DFT results

Within r2SCAN meta-GGA, KSrBi2O6 (P21/m) is found to have a volume of 15.1 Å³/atom.
LiHf2Te3 (P63/mmc) was studied in r2SCAN+rVV10, where its volume equals 23.7 Å³/atom.